DFT results

- monoclinic C₁₀H₁₆O (space group P2₁): r2SCAN+rVV10 C–H nearest-neighbor distance 1.09 Å, C–O nearest-neighbor distance 1.21 Å, nearest-neighbour C–C distance 1.51 Å
- orthorhombic CsLiNpTe₃ (space group Cmcm): r2SCAN+rVV10 Li–Te nearest-neighbor distance 2.73 Å, Np–Te nearest-neighbor distance 3.06 Å, Cs–Te nearest-neighbor distance 3.81 Å
- monoclinic C₇H₁₅NaO₇Te (space group P2₁): r2SCAN+rVV10 H–O nearest-neighbor distance 0.98 Å, H–C nearest-neighbor distance 1.08 Å, C–O nearest-neighbor distance 1.35 Å, nearest-neighbour C–C distance 1.38 Å, O–Te nearest-neighbor distance 1.86 Å, Na–O nearest-neighbor distance 2.31 Å
- monoclinic CsCoScCl₆ (space group C2): r2SCAN+U+rVV10 Co–Cl nearest-neighbor distance 2.45 Å, Sc–Cl nearest-neighbor distance 2.49 Å, Cs–Cl nearest-neighbor distance 3.42 Å
- tetragonal TiTaMnRh (space group P4mm): r²SCAN Ti–Mn nearest-neighbor distance 2.59 Å, Ta–Mn nearest-neighbor distance 2.61 Å, Ti–Rh nearest-neighbor distance 2.68 Å
- Ag2AuSb (space group P4/mmm): r²SCAN nearest-neighbour Ag–Ag distance 2.98 Å, Au–Sb nearest-neighbor distance 2.98 Å
- NiRuAl2 (space group P4/mmm): r²SCAN Ni–Al nearest-neighbor distance 2.53 Å, Ru–Al nearest-neighbor distance 2.53 Å
- orthorhombic Ca₃Mg₄Pt₄ (space group Immm): r²SCAN Mg–Pt nearest-neighbor distance 2.66 Å, Ca–Pt nearest-neighbor distance 3.02 Å
- triclinic C₁₃H₁₁FeN₂O₉ (space group P1̄): r2SCAN+rVV10 H–O nearest-neighbor distance 0.97 Å, H–C nearest-neighbor distance 1.08 Å, C–O nearest-neighbor distance 1.23 Å, N–O nearest-neighbor distance 1.32 Å, N–C nearest-neighbor distance 1.33 Å, Fe–O nearest-neighbor distance 1.96 Å
- CmH2At (space group R-3m): r2SCAN+rVV10 nearest-neighbour distance d(Cm–H) 2.28 Å, H–At nearest-neighbor distance 3.23 Å
- orthorhombic Tl₂RuBrCl₅ (space group Fmm2): r2SCAN+rVV10 Ru–Cl nearest-neighbor distance 2.30 Å, Ru–Br nearest-neighbor distance 2.48 Å, Tl–Br nearest-neighbor distance 3.41 Å
- monoclinic AuH₃SBr₃ (space group Pc): r2SCAN+rVV10 H–S nearest-neighbor distance 1.36 Å, H–Br nearest-neighbor distance 2.25 Å, Au–Br nearest-neighbor distance 2.47 Å
- monoclinic Mn₃O₅F (space group C2/m): r2SCAN+U Mn–O nearest-neighbor distance 1.85 Å, Mn–F nearest-neighbor distance 1.98 Å
- tetragonal LaPt₂GaAl (space group P4/nmm): r²SCAN Pt–Al nearest-neighbor distance 2.47 Å, Pt–Ga nearest-neighbor distance 2.58 Å, La–Ga nearest-neighbor distance 3.32 Å
- orthorhombic UNi₅Si₃ (space group Pnma): r²SCAN Ni–Si nearest-neighbor distance 2.24 Å, U–Ni nearest-neighbor distance 2.88 Å
- orthorhombic V₆Cr₅Mn (space group Immm): r²SCAN V–Cr nearest-neighbor distance 2.54 Å, V–Mn nearest-neighbor distance 2.55 Å